At the r2SCAN level, the (110) surface of ZrRhAs in F-43m (6.4 Å film) shows a workfunction of 3.85 eV.
According to r2SCAN, ScAsTe(100) in P4/nmm, tetragonal (7.8 Å thick film) has a workfunction of 4.93 eV.
At the PBEsol level, intermetallic Mg<sub>4</sub>Co(001) in C2/c, monoclinic (7.8 Å thick film) shows a workfunction of 3.41 eV.
At the HSE06 level, intermetallic TiPd(110) in P4/mmm, tetragonal (9.9 Å thick film) shows a workfunction of 4.02 eV.